| formula | space group | system | theory | remark | result |
|---|---|---|---|---|---|
| Ce3Rh4 | No. 148 | (11-20) face | DFT (r2SCAN) | - | electron work function 3.54 eV |
| Pb18PdTiO22 | No. 79 | - | HSE06+D3 | - | E_form -1.11 eV atom⁻¹ |
| V15Si8O52(AsO4) | No. 146 | - | DFT (r2SCAN) | - | total magnetic moment per atom 0.00 μ_B/atom |
| ordered Mg0.8Zn0.2Se | No. 36 | - | DD-r²SCANH with spin-orbit coupling | - | theoretical band gap 4.18 eV |
| Cd4BeTe5 | No. 160 | - | G0W0@r²SCAN | - | theoretical G₀W₀ gap 2.01 eV |
| KPt6AgB2 | No. 191 | H interstitial defect (H_i) | DFT (r2SCAN) | - | H binding energy (one added atom) -0.16 eV; relaxation volume of one H interstitial 2.6 Å3; M_tot(host cell + one H atom) − M_tot(host cell) 0.00 μ_B |
| RhAl2 | No. 227 | - | DFT (r2SCAN) | - | volume per atom 14.9 Å^3/atom |
| HfTa2 | No. 194 | - | DFT (r2SCAN) | - | incompressibility 163 GPa |
| CaLa2O2 | No. 139 | - | DFT (r2SCAN) | - | maximum atomic magnetic moment μ_max 0.16 μ_B; Js 0.09 T; absolute spin polarisation at the Fermi level 1 % |
| MoRu4Al3 | No. 229 | (110) face | the study of adsorption in HSE06 (starting from r²SCAN's structures) | - | Ead of H using HSE06 -0.97 eV; E_ads of CO (HSE06) -2.207 eV; ΔE_ads(H) − ΔE_ads(CO) (HSE06) 1.24 eV |
| C49 HfSi2 | Cmcm | - | RPA on RPBE's orbitals, for r²SCAN's lowest face | - | surface energy γ (RPA) 1.58 J/m2 |
| Co2P2O7 | No. 14 | - | r²SCAN+U+rVV10 | - | rigidity modulus 59 GPa; Young modulus 154 GPa |
| Li2ZnGe | No. 216 | (111) face | r²SCAN+rVV10 | may be polar | E_surf 0.83 J/m2 |
| Cd2SnSiP4 | I-4 | - | QSGW with the vertex | - | vertex-corrected QSGW band gap 1.98 eV; minimum direct band gap from QSGW with vertex corrections 1.98 eV |
| Mg(IO3)2 | P21 | - | hybrid DFT (HSE06) | - | theoretical Eg (direct) 5.17 eV; theoretical band gap including spin-orbit coupling 5.10 eV; ρ_calc 4.48 g cm⁻³; E_hull (compound itself excluded from the hull) -120 meV per atom |
| Ag2HfF6 | P-62m | - | hybrid DFT (HSE06) | - | theoretical Eg (direct) 4.59 eV; theoretical band gap including spin-orbit coupling 4.34 eV |